Simulation summary

According to mBEEF, a sodium nickel dioxide(100) slab (space group Pmmn) (thickness t = 11.2 Å) has a density of states within about 0.2 eV of the Fermi energy of 0.308 states/eV per atom, an electron spin polarization in an energy window around E$_{F}$ of -13.38 % and a highest spin moment of any atom of 1.560 μ_B.
According to LDA, W$_{2}$P$_{3}$ (space group C2/m) has a density of states within about 0.2 eV of the Fermi energy of 0.330 states/eV per atom.
According to SOGGA, a Ca$_{2}$Pd$_{6}$Ge$_{3}$(10$\bar{1}$0) slab (space group P$\bar{6}$2m) (thickness t = 18.9 Å) has a density of states within about 0.2 eV of the Fermi energy of 0.467 states/eV per atom.
According to HISS, a (001)-cut slab of Y$_{5}$InTe$_{4}$ (about 9 Å thick, orientation given in the ordered crystal's axes, with thallium in place of the outermost indium) has a density of states within about 0.2 eV of the Fermi energy of 0.307 states/eV per atom.
At the vdW-DF3-opt2 level, the (001) surface of TiTa5W6 (space group Immm) (20.3 Å film) shows a density of states within about 0.2 eV of the Fermi energy of 0.937 states/eV per atom.
At the vdW-DF level, the (010) surface of YNiZn3 (space group P21/m) (8.0 Å film) shows a density of states within about 0.2 eV of the Fermi energy of 0.574 states/eV per atom.
According to HSE06, a La$_{3}$IrPt(001) slab (space group C2/m) (thickness t = 9.4 Å) has a density of states within about 0.2 eV of the Fermi energy of 0.596 states/eV per atom.
According to r2SCAN, a Pt$_{4}$Pd$_{3}$(100) slab (space group Immm) (thickness t = 5.5 Å) has a density of states within about 0.2 eV of the Fermi energy of 1.980 states/eV per atom.
At the HISS level, a BaInTeO$_{6}$(11$\bar{2}$0) slab (space group P312) (thickness t = 8.2 Å) shows a density of states within about 0.2 eV of the Fermi energy of 0.436 states/eV per atom.
At the MVS level, a (100)-cut slab of LaZnGa$_{3}$ (approx. thickness 9 Å, Tl instead of the outermost Ga) (remark: doubtful) shows a density of states within about 0.2 eV of the Fermi energy of 0.292 states/eV per atom.
According to SOGGA, the (10-10) surface of Cu2SnBi (space group P-3m1) (3.7 Å film) has a density of states within about 0.2 eV of the Fermi energy of 0.483 states/eV per atom.
According to HSE06, PdNiSn (space group P2$_{1}$/m) has a density of states within about 0.2 eV of the Fermi energy of 0.297 states/eV per atom.
According to HSE06, Pt$_{2}$Zn$_{4}$AlSi (space group P$\bar{6}$m2) has a density of states within about 0.2 eV of the Fermi energy of 0.124 states/eV per atom.
At the PBEsol level, a (101)-cut slab of ZrRh$_{5}$Al$_{4}$ (about 9 Å thick, orientation given in the ordered crystal's axes, with magnesium in place of the outermost aluminum) shows a density of states within about 0.2 eV of the Fermi energy of 0.480 states/eV per atom.
According to r2SCAN, a Sr$_{2}$Ir$_{2}$CuSi$_{3}$(010) slab (space group Amm2) (thickness t = 8.4 Å) has a density of states within about 0.2 eV of the Fermi energy of 0.574 states/eV per atom.
According to r2SCAN, the (11-20) surface of LaYNi4Sn2 (space group P-6m2) (8.7 Å film) has a density of states within about 0.2 eV of the Fermi energy of 0.700 states/eV per atom.
According to r2SCAN, a CaAs(10$\bar{1}$0) slab (space group P$\bar{6}$2m) (thickness t = 18.0 Å) has a density of states within about 0.2 eV of the Fermi energy of 0.153 states/eV per atom.
At the r2SCAN level, a C54-titanium disilicide(110) slab (thickness t = 8.2 Å) shows a density of states within about 0.2 eV of the Fermi energy of 0.539 states/eV per atom.
At the vdW-DF-C09 level, a Sr$_{3}$YZn$_{4}$(110) slab (space group P4/mmm) (thickness t = 10.6 Å) shows a density of states within about 0.2 eV of the Fermi energy of 0.800 states/eV per atom.
At the r2SCAN level, a TiNiGeSi(100) slab (space group Pmn2$_{1}$) (thickness t = 3.8 Å) shows a density of states within about 0.2 eV of the Fermi energy of 0.528 states/eV per atom.
According to vdW-DF3-opt1, ScZr$_{4}$Cu (space group P4/mmm) has a density of states within about 0.2 eV of the Fermi energy of 1.230 states/eV per atom.
According to HSEsol, a Nb$_{2}$VMo(110) slab (space group F$\bar{4}$3m) (thickness t = 6.7 Å) has a density of states within about 0.2 eV of the Fermi energy of 0.886 states/eV per atom.
According to PBEsol, La$_{5}$RuSe$_{4}$ (space group I4/m) has a density of states within about 0.2 eV of the Fermi energy of 0.929 states/eV per atom.
According to r2SCAN+rVV10, HfZrN2 (space group C2/m) has a density of states within about 0.2 eV of the Fermi energy of 0.241 states/eV per atom.
According to PBEsol, CaNiGa2 (space group Cmcm) has a density of states within about 0.2 eV of the Fermi energy of 0.453 states/eV per atom.
According to r2SCAN, a Ti$_{2}$NbMoC$_{4}$(11$\bar{2}$0) slab (space group R$\bar{3}$m) (thickness t = 7.7 Å) has a density of states within about 0.2 eV of the Fermi energy of 0.407 states/eV per atom.
At the HSE06 level, a ZrNb$_{3}$C$_{3}$(11$\bar{2}$0) slab (space group R3m) (thickness t = 7.9 Å) shows a density of states within about 0.2 eV of the Fermi energy of 0.483 states/eV per atom.
At the r2SCAN level, a SrAgCu$_{2}$Sb$_{2}$(10$\bar{1}$0) slab (space group P$\bar{3}$m1) (thickness t = 15.2 Å) shows a density of states within about 0.2 eV of the Fermi energy of 0.431 states/eV per atom.
At the HSE06 level, a Mg$_{3}$Si$_{2}$(100) slab (space group P4$_{3}$2$_{1}$2) (thickness t = 10.4 Å) shows a density of states within about 0.2 eV of the Fermi energy of 0.151 states/eV per atom.
According to PBEsol, the (10-10) surface of Ta10Ge7 (space group P-31m) (13.4 Å film) has a density of states within about 0.2 eV of the Fermi energy of 0.599 states/eV per atom.
According to r2SCAN+SOC, an IrRh$_{3}$Cu$_{3}$(0001) slab (space group P6$_{3}$/m) (thickness t = 10.8 Å) has a density of states within about 0.2 eV of the Fermi energy of 1.047 states/eV per atom.
According to PBEsol, the (110) surface of TiVFeCo (space group F-43m) (8.2 Å film) has a density of states within about 0.2 eV of the Fermi energy of 0.904 states/eV per atom, an electron spin polarization in an energy window around E$_{F}$ of 28.93 % and a highest spin moment of any atom of 0.795 μ_B.